Calculated properties

AuNZr3 (Pm-3m, #221) was studied in r2SCAN, where its wavelength of the reflectance dip equals 460 nm and its reflectance at the dip equals 53 %.